Q: What does DFT (r2SCAN) give for ZnAl$_2$Se$_4$ [#25] (gap: HSE06, wavelength: 589, thickness: 500)?
A: The calculated Kane energy of the transition across the least direct gap is 0.77 eV.